LAK on r2SCAN geometries gives an O atom (bonded to 3 Ga at 1.83 to 1.99 Å) in a-InGaZnO4 model prepared by cooling at 3 K/ps (quenched, defect-free, sample ID 8) (remark: such values missed their lab check; a learned potential made the glass) a ¹⁷O QCC (C_Q) of 5.16 MHz.